DFT results

According to PBEsol+D3(BJ), a 2D form of H$_2$O$_2$Zn has a wavenumber of the lowest-lying optical phonon at the Brillouin zone centre (negative if imaginary) of 239.1 cm^-1.

According to PBE, CoPb$_4$Y$_2$Zn$_4$ (No. 25) (+2% equibiaxial strain in (010)) has a calculated energy gap of 0.00 eV.

At the PBEsol+D3(BJ) level, In2Ga2Sb3P (R3m) (+1% biaxial strain in the (0001) plane) shows an electronic density of states at the Fermi level N(E$_F$) of 0.109 states/eV per atom.

According to HSE06@PBE, CdSbS2Br (C2/m) has a calculated energy gap of 2.28 eV.

At the PBEsol level, CTiW (No. 160) (remark: doubtful: it includes the strain energy of another functional's geometry) shows an E$_{form}$ of -0.42 eV atom⁻¹.

At the GLLB-SC level, H2O (P42nm) (+3.6% uniaxial strain along [001]) (remark: doubtful) shows a harmonic average of the effective mass of holes over crystal directions of 2.623 m0.

At the RPBE level, Hf1 Nb1 O8 V2 (#12) (remark: doubtful) shows a density of states N(E) averaged over approximately E$_F$ ± 0.4 eV of 0.490 states/eV per atom and a DOS spin polarization near E$_F$ of 99.21 %.

At the PBEsol level, Ge$_5$N$_8$Si (No. 216) shows a mean atomic volume of 9.7 A^3/atom.

At the PET-OMat-S (machine-learned potential) level, BiP$_6$ (No. 12) (ε_[001] = +1%, uniaxial) shows a mean atomic volume of 20.1 A^3/atom.

At the HSE06@PBE level, GeN$_4$Si$_2$ (No. 6) (+0.75% equibiaxial strain in (100)) shows a calculated energy gap of 4.84 eV.

According to PBEsol, Al$_8$As$_7$Bi (No. 25) has a mean atomic volume of 23.9 A^3/atom.

At the PET-MAD-S 1.6 (machine-learned potential) level, Ag$_2$Cl$_5$Cs$_3$ (No. 123) shows a mean atomic volume of 28.3 A^3/atom.

At the LDA level, AlN$_3$Sc$_2$ (No. 71) shows a mean atomic volume of 10.1 A^3/atom.

According to MACE-MPA-0 (machine-learned potential), Ag$_2$Ba$_3$ (No. 148) (ε_[11$\bar{2}$0] = -1%, uniaxial) has a mean atomic volume of 41.4 A^3/atom.

According to PBE, Cs2FCl (R-3m) has an E$_{form}$ of -2.30 eV atom⁻¹.

According to MACE-MPA-0 (machine-learned potential), CdHgSSe (No. 156) (ε_[0001] = -1.6%, uniaxial) has an E$_{strain}$ of 1.369 meV per atom and a tension-positive uniaxial stress of -0.941 GPa.

According to GFN1-xTB (tight binding), AlAs$_2$B$_3$N$_2$ (No. 156) has a mean atomic volume of 12.3 A^3/atom.

At the PBE+U level, Cr$_2$CsF$_9$K$_2$ (No. 190) shows a maximum spin magnetic moment on a single atom of 2.900 Bohr magnetons.

At the PBEsol level, a 2D form of SeTeZr (ε$_{yy}$ = +2%, other strain components zero, y in-plane and ⊥ shortest lattice vector) shows a density of states N(E) averaged over approximately E$_F$ ± 0.2 eV of 0.238 states/eV per atom, an E$_{strain}$ of 1.677 meV per atom and a uniaxial stress (tension positive) of 0.951 N/m.

According to MACE-MPA-0 (machine-learned potential), NbSi$_2$V (No. 47) has an E$_{form}$ of -0.29 eV atom⁻¹.

At the BLYP level, Hf$_3$O$_8$Zr (No. 115) shows a calculated minimum direct band gap of 4.402 eV.

At the r2SCAN level, Mg$_2$STe (No. 123) shows a lattice parameter a of 3.983 Å, a lattice constant c of 5.585 Å, a volumetric mass density of 3.903 g/cm3, an average nearest-neighbor distance of 2.793 Å, a distance from tellurium to the closest atom in its first coordination shell of 2.793 Å and a longest Te–neighbour distance in the first coordination sphere of 2.816 Å.

According to PBE+D2, SiGe7 (P-43m) (remark: doubtful: it includes the strain energy of another functional's geometry) has an E$_{form}$ of 0.01 eV atom⁻¹.

At the PBEsol level, Bi$_3$Sr$_5$ (No. 193) (ε_[11$\bar{2}$0] = -0.75%, uniaxial) shows a density of states N(E) averaged over approximately E$_F$ ± 0.4 eV of 0.320 states/eV per atom, an E$_{strain}$ of 0.453 meV per atom and a tension-positive uniaxial stress of -0.504 GPa.

According to PBEsol, Ge$_2$LaRu$_2$ (No. 139) has a density of states N(E) averaged over approximately E$_F$ ± 0.2 eV of 0.462 states/eV per atom.

According to MACE-MPA-0 (machine-learned potential), Ga$_2$In$_2$SeTe$_3$ (No. 25) has a wavenumber of the lowest-lying optical phonon at the Brillouin zone centre (negative if imaginary) of -90.05 cm^-1.

According to PBE, NbO$_5$Ta (No. 26) ([010] axis strained by +1.5%, remaining dimensions unchanged) has a calculated energy gap of 2.70 eV.

At the PBE level, B$_3$CFeLu (No. 55) shows a lattice parameter a of 5.699 Å, a unit cell dimension b of 10.87 Å and a lattice constant c of 3.393 Å.

At the LDA level, HfSSe (No. 156) shows a mean atomic volume of 22.0 A^3/atom.

According to PET-OMat-S (machine-learned potential), HfLaO$_6$Ta (No. 149) has a bulk modulus B$_0$ of 135 GPa.

At the PBE level, Nd$_2$NiO$_4$ (No. 139) shows a magnetic moment of 0.82 μ_B/atom.

At the PBE level, BaS$_6$SrZr$_2$ (No. 187) (pressure: 2 GPa) shows a lattice parameter a of 6.747 Å, a lattice constant c of 6.162 Å, a volumetric mass density of 4.099 g/cm3, an average nearest-neighbor distance of 2.712 Å, a distance from barium to the closest atom in its first coordination shell of 3.375 Å and a longest Ba–neighbour distance in the first coordination sphere of 3.604 Å.